crystal  symmetry  case  method  maximum distance from S to its first-shell neighbors [angstrom]  ΔV/V0 [%]
S  #2  pressurized to 0.5 GPa  r²SCAN+D3(BJ)  2.053  -3.984